{"compound": "Al5N2P2As", "space_group": "No. 160", "method": "DFT-PBEsol", "c33 [GPa]": 237.2, "c44 [GPa]": 37.58, "Poisson's ratio from the Hill-averaged bulk and shear moduli": 0.307, "estimated Vickers hardness (empirical correlation) [GPa]": 6.665, "polycrystalline longitudinal sound velocity [km s⁻¹]": 7.251, "aggregate shear-wave velocity V_S [km s⁻¹]": 3.824}
{"compound": "LaCO3F", "space_group": "P-62m", "system": "+1.2% shear strain between [0001] and [11-20]", "method": "r2SCAN+D4", "average high-frequency dielectric constant": 3.103, "mean long-wavelength refractive index": 1.762}